Measurements on TiC (Fm-3m) find a shear modulus of 184 GPa. Measurements on TiC (fcc, Fm-3m) find a Young's modulus of 451 GPa. When zincblende TiC in F-43m, cubic is calculated with r²SCAN, the VRH shear modulus G is 46.66 GPa, the VRH-averaged elastic modulus E is 128.4 GPa, the elastic constant C11 is 207.7 GPa, the elastic constant C12 is 154.9 GPa and the elastic constant C44 is 68.40 GPa.

We ran GGA-PBEsol on HfZr2N3 in Cmcm and found that its DOS within ~0.4 eV of EF is 0.310 states/eV per atom.

When Ni2CuAl in P3m1, trigonal is calculated with GGA-PBE, the theoretical density is 7.364 g cm⁻³, the mean nearest-neighbor separation is 2.452 Å, the cell parameter a is 4.045 Å and the unit-cell edge length c is 9.925 Å.

When TiS in F-43m, cubic is calculated with r²SCAN, the DOS within ~0.2 eV of EF is 1.291 states/eV per atom, the ⟨vF⟩ is 2.466 10⁵ m/s, the near-EF spin polarization is 61.59 % and the maximum spin magnetic moment on a single atom is 0.979 μB.

When Rb2TeCl3Br3 in R3m, rhombohedral is calculated with LAK, the reciprocal of the direction-averaged inverse hole effective mass is 1.562 m_0.

When Pt2Pd2GeSi3 in Pm, monoclinic (at 5 GPa) is calculated with GGA-PBEsol, the DOS within ~0.2 eV of EF is 0.237 states/eV per atom.

We ran MACE-MPA-0 (machine-learned potential) on GeSiO4 in C2, monoclinic (C2 order with 38% unlike pairs) and found that its ΔHf is -2.39 eV/atom.

When MnAl in Pm-3m is calculated with GGA-PBE, the volume per atom is 12.8 Å³ per atom.

We ran PBE+D3(BJ) on InGa7Se7S in P3m1, trigonal (+2% uniaxial strain along [11-20], other dimensions held) and found that its mean nearest-neighbor separation is 2.481 Å, its smallest first-neighbour distance of selenium is 2.488 Å and its longest Se–neighbour distance in the first coordination sphere is 2.504 Å.

Experiment gives unstrained LaOF (CaF2 type, Fm-3m) a density of 6 g/cm³ (X-ray density from lattice constants, X-ray diffraction). Experiment gives unstrained LaOF (tetragonal, P4/nmm) a = 4.091, c = 5.837 Å (powder, phase in 20% SrO/LaF3 catalyst, XRD). When tetragonal LaOF in P4/nmm, tetragonal (-2.4% uniaxial strain along [110]) is calculated with GGA-PBEsol, the cell parameter a is 4.000 Å, the unit-cell edge length c is 5.813 Å, the theoretical density is 6.212 g cm⁻³, the mean nearest-neighbor separation is 2.439 Å, the smallest first-neighbour distance of fluorine is 2.590 Å and the longest F–neighbour distance in the first coordination sphere is 2.907 Å.

We ran GGA-PBE on LuNi2B2C in I4/mmm, tetragonal (-1% biaxial strain in the (110) plane) and found that its (110) out-of-plane strain is 0.655 %.

We ran GGA-PBEsol on GaScO3 in Cm, monoclinic (+5.4% shear strain between [001] and [010]) (remark: doubtful) and found that its reciprocal of the direction-averaged inverse hole effective mass is 1.971 m_0.

When CdIn2GeO6 in P-6m2 is calculated with GGA-PBE, the DOS within ~0.2 eV of EF is 0.081 states/eV per atom.

We ran PET-MAD-S 1.6 (machine-learned potential) on HfMoCN in P3m1, trigonal and found that its ΔHf is -0.87 eV/atom.

Experiment gives TlBr (Pm-3m) a smallest direct gap of 3.02 eV. When rocksalt TlBr is calculated with MS2, the theoretical minimum direct energy gap is 2.067 eV.

We ran PET-OMat-S (machine-learned potential) on CsOs2S6 in Fd-3m, cubic and found that its lowest Γ-point phonon frequency excluding acoustic modes (imaginary reported as negative) is -116.1 cm^-1.